Crystal  Space group  System  Functional  Remark  Result
tetragonal Fe$_{2}$WO$_{6}$  P4$_{2}$/mnm, #136  temperature: 300  r2SCAN+U  without scattering by spins  lattice thermal conductivity along the most conductive direction at 300 K (BTE, r2SCAN+U) 7.65 W/mK; orientation-averaged κ$_{ph}$ at 300 K with all elements monoisotopic (Boltzmann transport, r2SCAN with a Hubbard U correction) 7.42 W/mK; κ$_{ph}$,a (300 K, r2SCAN+U BTE) 7.65 W/mK; lattice thermal conductivity along the b axis at 300 K (BTE, r2SCAN+U) 7.65 W/mK; κ$_{L}$ along c at 300 K (r2SCAN+U, phonon BTE) 6.82 W/mK
La6FeTl2  P-62m  -  r2SCAN+rVV10  -  net magnetic moment μ 0.00 μB/atom
trigonal TiAl$_{4}$C$_{4}$  P$\bar{3}$m1, #164  -  HSE06 with spin-orbit coupling  -  E$_{inv}$ (HSE06, negative for inverted bands) 0.23 eV; SOC-included electronic gap at the HSE06 level 0.00 eV; topological bandgap E$_{g}$,topo (HSE06) 0.00 eV
tetragonal Zn$_{2}$SiTe$_{4}$  I$\bar{4}$2m, #121  -  HSEsol  -  heat of formation -0.36 eV atom⁻¹